Calculated properties

Crystal	Space group	Case	Functional	Remark	Result
amorphous Al2O3 with 7.2 OH per nm²	-	S atom (in a molecule with no bond to the surface; bonded to 2 C) of intact adsorbed thiophene, coverage 0.90 per nm²	PBEsol ΔSCF on r2SCAN+rVV10 geometries	not checked against measurements; one small patch, and a learned potential made the glass; the surface is metastable, as it has a lower form; a bond of the surface opens	core-level S 2p3/2 binding-energy shift (relative to S bonded to 2 C in gaseous thiophene) -0.77 eV
gaseous Mo2Cl10 in the saturated vapor over solid Mo2Cl10	-	molecular crystal in the Pnma structure, primitive cell containing 4 formula units	PBE0-D4//rev-vdW-DF2	the same calculation in rev-vdW-DF2 missed its lab check on differences between like compounds; melting and decomposition are ignored; the crystal's vibrations may need more k-points; the crystal's electronic state is unsure	vapor mole fraction y$_i$ at P$_{sat}$ = 1 Torr 2.3e-05
fragmentation of adsorbed CHCHCH into C$_2$H$_2$ and CH adspecies on Si-terminated TaSi$_2$(10$\bar{1}$2)	-	-	r2SCAN+rVV10//rev-vdW-DF2	not checked against measurements	reaction energy E$_{rxn}$, non-interacting separate adsorbates 0.33 eV
molybdenum phosphide	P$\bar{6}$m2	-	optB86b-vdW on r2SCAN geometries	-	formation energy from the elements -0.69 eV/atom
gas-phase dissociation InMe2Ph⁺ → InMe2⁺ + Ph	-	-	ωB97M-V//ωB97X-D3(BJ)	not checked against measurements	D(0 K) 0.96 eV
wurtzite GaN with Mg on 12.5% of the cation sites and Zr on 12.5% of the cation sites	-	stress-free, one quasi-random Ga36Mg6Zr6N48 cell	r2SCAN	not checked against measurements	thickness-extensional coupling factor squared, k_t² 7.5 %
gas-phase reaction WO2(OtBu)2 → WO2(OH)(OtBu) + Me2C=CH2	-	-	ωB97M-V//PBE0-D3(BJ)	not checked against measurements	reaction enthalpy ΔH$_r$ at T = 298 K 78.9 kJ/mol; Δ$_r$G (298 K, 1 bar) 20 kJ/mol; Δ$_r$G (500 K, 1 bar) -22 kJ/mol; Δ$_r$G (700 K, 1 bar) -65 kJ/mol
bare (110) face of molybdenum	-	reaction Hf(NMe2)4 → C8H23HfN4* + H* (by C-H scission; Hf(NMe2)4 = tetrakis(dimethylamido)hafnium) at a full inhibitor layer of pyridine (bound by pyridine → C5H4N* + ½ H2; 4.6 per nm²), less one molecule per cell,, in-plane cell area 1.54 nm², pressure of the gas 10 Pa	transition-state theory on rev-vdW-DF2//r2SCAN+rVV10	not checked against measurements; with estimated vibrations	Arrhenius activation energy for reaction from the adsorbed state (250 °C) 0.74 eV; log10 of the forward rate constant from the adsorbed state (s⁻¹) at 250 °C 2.0; lg(k$_{rev}$/s⁻¹), T = 250 °C 7.2; log10 of the reactive sticking probability at 250 °C -13.0